formula	symmetry	system	theory	γ_surf [J/m²]
TbNi2Ir3 (0001) surface	P6/mmm	no spin	r2SCAN meta-GGA	2.51